Calculated properties

Within r2SCAN ΔSCF on r2SCAN+rVV10 geometries, a Cl atom (in Cl3Si; bonded to Si) of the adsorbed product of the step SiCl4 → SiCl3* + Cl* on Mo(110) (clean surface) (surface coverage 0.89 nm⁻²) (remark: not checked against measurements; the product may have lower forms) is found to have an initial-state term of ΔE_B(Cl 2p3/2) relative to Cl attached to Si in SiCl₄ gas, after adding the work function Φ of the adsorbate-free surface of -0.39 eV.
Within ωB97M-V/C-PCM//B3LYP-D4, the bond-cleaving attack of HF, accompanied by H₃PO₄, on the Si–N bond of the Si3N4 cluster model SiF₃-N(SiH₃)₂ in water (microsolvated by 3 additional H2O, c(preassociated etchant) = 1 mol/L, associative path) (remark: this method missed its lab check) is found to have a Gibbs free energy of the third intermediate (adduct) relative to the separated reactants at 25 °C of -17.3 kJ/mol, a Gibbs free energy of the fourth transition state (Si-N bond cleavage) relative to the separated reactants at 25 °C of 3.8 kJ/mol and a free energy of the product complex with respect to the isolated reactants at 25 °C of -28.7 kJ/mol.
Within r2SCAN with HSE06 band edges, the point defect Br_O in alpha-Ga₂O₃ (R-3c, No. 167) (chemical potentials referenced to the elemental phases) (remark: not converged with the cell's size; not checked against measurements) is found to have a ΔH_f (E_F = E_VBM + E_g/2) of 5.26 eV and an equilibrium charge state for a mid-gap Fermi level of 1 e.
the electron-impact fragmentation of CF₃CF₂CHF₂ gas into the positive ion CHF₂CF₂⁺ and the negative ion CF₃⁻ (parent molecule: 1,1,1,2,2,3,3-heptafluoropropane) was studied in ωB97M-V//ωB97X-D3(BJ) (remark: not checked against measurements), where its thermochemical threshold at 0 K equals 11.00 eV.
Within r2SCAN+rVV10 on r2SCAN geometries, one impact of a neutral 50 eV Ne atom on pristine monoclinic HfO₂(-111) (incident along the normal, aimed at a point 0.1 Å from the highest Hf atom, on a line that passes 1.69 Å from O at the top and 0.10 Å from Hf 0.9 Å below the top, slab at 0 K, at the moment of the greatest force on the projectile) (remark: not checked against measurements; the pseudopotentials make the closest collision's repulsion too high; one trajectory, not a mean) is found to have an E_pot − E_pot(slab at rest, projectile at ∞) of 45.01 eV.
Within RPBE, Cu substituting for Ni at the (110) twin boundary in MnP-type NiSi (one solute atom per 0.68 nm²) (remark: not checked against measurements) is found to have a minimum segregation energy over all sites, relative to a substitutional site in bulk NiSi (negative if bound) of -0.26 eV.
gaseous SbMe2(NEtMe) was studied in PBE0-D3(BJ), where its smallest Sb-C interatomic distance, central atom to ligand equals 2.150 Å, its longest Sb-C bond length, centre to ligand equals 2.161 Å, its Sb-N bond distance, center to ligand equals 2.038 Å, its IAO net atomic charge on the central antimony atom equals 0.87 e and its net Bader charge on the Sb center equals 1.27 e.
Cl substituting for Ni at the Σ5 (310)[001] symmetric tilt grain boundary in fluorite NiSi2 (one solute atom per 0.92 nm²) was studied in DFT-r2SCAN (remark: not checked against measurements; the solute relaxes over 1 Å off that site), where its minimum segregation energy over all sites, relative to a substitutional site in bulk NiSi₂ (negative if bound) equals -3.21 eV.